Simulation summary

CoPtNi2Si4 (Pm)
functional: GFN1-xTB (tight binding)
remark: doubtful: it relaxed to a cell whose proportions differ from the given one's by over 8%; without LO-TO splitting
highest zone-center phonon: 355 cm-1

NaBrF2 (R-3m), at 15 GPa
functional: r2SCAN
electron effective mass: 0.73 m_e

Fe2Pd7 (P-31m), on the lattice of Fe2Ni7
functional: OFR2
magnetic moment: 0.83 μB/atom

TiB12 (Fm-3m)
functional: PBEsol
formation energy: -0.10 eV/atom

C6H18AlCl3N2 (Pnma), +2% uniaxial strain along [100]
functional: PBEsol+D3(BJ)
computed smallest direct gap: 5.893 eV

MnFe2Pd2Ni7 (Pmm2), -1.5% biaxial strain in the (001) plane
functional: vdW-DF
magnetic moment: 1.18 μB/atom

FeTl3 (P42/mnm)
functional: HSE06
computed band gap: 0.00 eV

Hf3TaAl2C2 (P-6m2)
functional: v2-sregTM
density of states within about 0.4 eV of the Fermi level: 0.311 states/eV per atom

C10H4Br2N4S4 (P2_1/c)
functional: r2SCAN+D3(BJ)
hole mass (harmonic mean over directions): 1.143 m_e

Y2Pd4In3 (P-3m1)
functional: HSE06
computed band gap: 0.00 eV

W2Mo2CrC5 (Amm2)
functional: PET-OMat-S (machine-learned potential)
bulk modulus: 352 GPa

Ag2BiSbS2Cl4 (Amm2)
functional: BEEF-vdW
onset of strong absorption (10 per μm): 2.442 eV
reflectance at 589 nm: 27.57 %
refractive index at 589 nm: 3.206
extinction coefficient at 589 nm: 0.129
refractive index at 193 nm: 1.518
extinction coefficient at 193 nm: 1.503

Fe2Ni (Immm), -1% biaxial strain in the (010) plane
functional: r2SCAN
remark: doubtful: it relaxed to a cell whose proportions differ from the given one's by over 8%
density of states within about 0.2 eV of the Fermi level: 0.533 states/eV per atom
mean Fermi velocity: 4.612 10⁵ m/s
spin polarisation near the Fermi level: -51.43 %
largest spin moment on one atom: 2.905 μB
energy relative to the unstrained cell: 1.114 meV/atom
mean in-plane stress, positive in tension: -1.531 GPa

MgCd3Te4 (I-42m), +1.5% biaxial strain in the (110) plane, other dimensions held
functional: r2SCAN
electron effective mass: 0.12 m_e

Ba2InSnAs (P2_1/m)
functional: HSE06
computed smallest direct gap: 0.332 eV

Sr2Au10AlGa (P-4m2)
functional: PBEsol
density of states within about 0.4 eV of the Fermi level: 0.345 states/eV per atom